First-principles data

gas-phase dissociative ionization e⁻ + Zn(OEt) → Zn⁺ + OEt + 2 e⁻; r2SCAN-D4//ωB97X-D3(BJ) (remark: not checked against measurements; a structure keeps a stray imaginary mode); Eth (thermochemical, 0 K) 10.65 eV
amorphous In-Ga-Zn oxide (In:Ga:Zn = 2:1:1), O atom (bonded to 2 In, 1 Ga and 1 Zn; 3.40 Å from the defect) at interstitial H (charge +1; as a hydroxyl; nearest metals In at 2.6 Å, In at 2.7 Å, In at 2.7 Å, Zn at 2.8 Å and Ga at 3.2 Å); DFT-r2SCAN (remark: not checked against measurements; a learned potential made the glass; without the cell's charged background, about 0.2 eV higher per unit of positive charge; with the core hole its sign may differ); O 1s XPS binding energy shift (initial-state approximation) referenced to the mean of all O sites in the defect-free film 0.05 eV; O 1s binding energy shift in the initial-state approximation, relative to the same atom without the defect 0.09 eV
aqueous oxidation of the Si-H bond of Si(OH)-H on an edge of a ten-atom cage cut from silicon and capped with H, as on a (100) face (a cluster model of silicon) by H2O2, 3 additional explicit water molecules, 1 M etchant, stepwise oxidation, alternative to the lowest pathway found; LC-ωPBE-D3(BJ)/SMD//B3LYP-D4 (remark: this method missed its lab check); largest free energy barrier at 25 °C measured from the reactants or any preceding minimum 148.8 kJ mol⁻¹
amorphous In-Zn mixed oxide with a molar In-to-Zn ratio of 1:1, Zn atom (with a share of the trapped electrons; neighbours O at 1.98, 2.06 and 2.10 Å; nearest metal Zn at 2.62 Å; 4.12 Å from the defect) at interstitial H (charge -1; as a hydroxyl; nearest metals Zn at 2.0 Å, In at 2.4 Å, In at 2.7 Å, In at 2.7 Å and In at 3.0 Å); LAK on r2SCAN geometries (remark: such values missed their lab check; a learned potential made the glass; metals trap two of the electrons, and in HSE06 such forms are almost never as stable as charge +1); C_Q (e²qQ/h) of ⁶⁷Zn -19.4 MHz; EFG asymmetry parameter η 0.18
gas-phase dissociative electron attachment e⁻ + ZnEt(OMe) → ZnEt + OCH3⁻; r2SCAN-D4//ωB97X-D3(BJ) (remark: not checked against measurements); Eth (thermochemical, 0 K) 2.06 eV
decomposition of adsorbed PtCl to adsorbed atomic Pt and Cl on silicon-terminated PtSi(011) (b < a < c axis convention); RPBE//rev-vdW-DF2 (remark: an earlier saddle may be higher); reaction barrier measured from the adsorbed reactant 0.50 eV
gas-phase dipolar dissociation e⁻ + Nb(SiH3)Cl4 → NbCl4⁻ + SiH3⁺ + e⁻; B2GP-PLYP-D3(BJ)//ωB97X-D3(BJ) (remark: not checked against measurements); Eth (thermochemical, 0 K) 7.07 eV
carbon (Fd-3m, no. 227), Rh at a substitutional site (Rh_{C}), +1 charge state, excluding phonon scattering by free carriers; r2SCAN + T-matrix and Boltzmann transport (remark: this method missed its lab check on dopants that give free carriers); threshold defect concentration (10% decrease in lattice thermal conductivity κ_lat, 300 K) 1.5e+18 per cm³; threshold defect concentration (50% decrease in lattice thermal conductivity κ_lat, 300 K) 2.3e+19 per cm³
gaseous BaF, name: barium monofluoride; CCSD(T)//ωB97X-D3(BJ) (remark: not checked against measurements); first vertical ionization energy 4.81 eV; first adiabatic ionization energy 4.78 eV; EA_v 0.81 eV; electron affinity (adiabatic) 0.85 eV; VDE of the anion 0.86 eV
first transition state in the aqueous cleavage of the Si-O bond of Si(CH3)2F-OSiH3 (a cluster model of a low-k organosilicate) by H3PO4, 3 further explicit waters, etchant at 1 mol/L, associative path; at this point: Si-O forms; ωB97M-V/SMD//B3LYP-D4; Wiberg bond index of the Si–O bond to the leaving group 0.66; intrinsic atomic orbital (IAO) charge on the Si center 1.72 e; IAO charge on the leaving O -0.98 e; Wiberg bond index (WBI) for the incipient Si–O bond 0.21
gas-phase formation of Ni(CH2CHCH2)(HCOO) and CH3CHCH2 from Ni(CH2CHCH2)2 and HCOOH by protonolysis; transition-state theory with Eckart tunneling on ωB97M-V//ωB97X-D3(BJ) (remark: this method missed its lab check on rates); log₁₀ of the rate coefficient in cm³ molecule⁻¹ s⁻¹ at 100 °C in the high-pressure limit -19.8; log₁₀ of the rate coefficient in cm³ molecule⁻¹ s⁻¹ at 200 °C in the high-pressure limit -18.8; log₁₀ of the rate coefficient in cm³ molecule⁻¹ s⁻¹ at 300 °C in the high-pressure limit -18.0; log₁₀ of the rate coefficient in cm³ molecule⁻¹ s⁻¹ at 400 °C in the high-pressure limit -17.5
niobium-doped 2H-WS2 (P63/mmc) at a doping level of 3.7×10²⁰ atoms/cm³ (2% W-site substitution), neutral dopants periodically arranged in the layered bulk, cell fixed to the undoped r2SCAN+rVV10 one, spin-orbit interaction omitted; r2SCAN on r2SCAN+rVV10 geometries (remark: the same calculation in HSE06 missed its lab check); calculated Eg(doped) − Eg(undoped), taken between host-like band edges -0.025 eV